According to hybrid DFT (HSE06), substitutional Sn on the Hf site next to substitutional C on the O site (Sn$_{Hf}$–C$_{O}$) in monoclinic hafnia [P2$_{1}$/c, monoclinic] (O site, CN = 4 (Hf), d$_{avg}$ = 2.20 Å, M = 2 μB (q = 0), 1 μB (q = -1), metastable at q = 0) (remark: one charge is never the lowest (negative U); the host also self-traps holes; such energies were too low in their lab check) has a vertical emission energy if radiative (hole capture at charge -1) of 1.64 eV and a vertical photoionization energy (hole release from charge 0) of 3.62 eV.
At the transition-state theory on HSE06-D3(BJ)//r2SCAN+rVV10 with a CCSD(T) cluster correction level, the etch step (*O)3Si(OH) + HCl(g) → (*O)2SiCl(OH) + *OH (HCl breaking the Si-O back bond) on non-crystalline SiO$_{2}$ with free OH at an areal density of 1.4 nm⁻² (scission of the 1.66 Å bond at the Si with starting Si-O bonds of 1.62, 1.63, 1.65 and 1.66 Å, in-plane cell area 1.45 nm²) (remark: r2SCAN+rVV10 missed its lab check on barriers; one patch of a glass that a learned potential made; one site of one small amorphous model; the surface is metastable, as it has a lower form) shows a log10 of the rate of crossing the barrier in s⁻¹ (from the gas at 1 Torr, per free site, 25 °C) of -10.1, a log10 of the rate of crossing the barrier in s⁻¹ (from the gas at 1 Torr, per free site, 250 °C) of -4.8, a log10 of the rate of crossing the barrier in s⁻¹ (from the gas at 1 Torr, per free site, 600 °C) of -1.8, a log10 of the rate constant of crossing the barrier in s⁻¹ (from the adsorbed state, 25 °C) of -5.6, a log10 of the rate constant of crossing the barrier in s⁻¹ (from the adsorbed state, 250 °C) of 2.1 and a log10 of the rate constant of crossing the barrier in s⁻¹ (from the adsorbed state, 600 °C) of 6.2.